compound & case & theory & net magnetic moment μ [μB per atom] & lab value \\
\hline
fcc Co & - & GGA-PBE & 1.61 & saturation moment per atom 1.7 μB (close-packed cubic) \\
TiZr & slab cut parallel to the (100) plane, approximately 8 Å in thickness, {11-20}-oriented in the parent hexagonal frame, vanadium in place of the outermost titanium & RPBE & 0.35 & - \\